DFT results

Compound; System; Functional; Remark; Intrinsic-atomic-orbital (IAO) charge of O (ground state) [e]
non-crystalline HfO2 layer over a non-crystalline Al2O3 underlayer; "O atom (bonded to 2 Al at 1.75 to 1.76 Å and 1 Hf at 2.11 Å; 2.4 Å from the defect's centre; 0.9 Å into the amorphous Al2O3 from the interface) at interstitial H (charge -1; 0.1 Å into the amorphous HfO2 from the interface) in a stack"; hybrid DFT (HSE06); "one small model of the interface; includes a wider rearrangement of the stack"; -0.85
non-crystalline La2O3 layer over a non-crystalline HfO2 underlayer; "O atom (bonded to 4 La at 2.37 to 2.52 Å; 2.7 Å from the defect's centre; 3.1 Å into the amorphous La2O3 from the interface) at an O vacancy (charge +1; spin moment 1 μB; 3.5 Å into the amorphous La2O3 from the interface) in a stack"; hybrid DFT (HSE06); one small model of the interface; -0.71
GeO2/Ge(001) interface; "O atom (bonded to 3 Ge at 1.84 to 2.00 Å; 5.1 Å from the defect's centre; 1.9 Å into the amorphous GeO2 from the interface) at an O vacancy (charge 0; 4.9 Å into the amorphous GeO2 from the interface) in a stack"; hybrid DFT (HSE06); "one small model of the interface; atoms move off their sites"; -0.79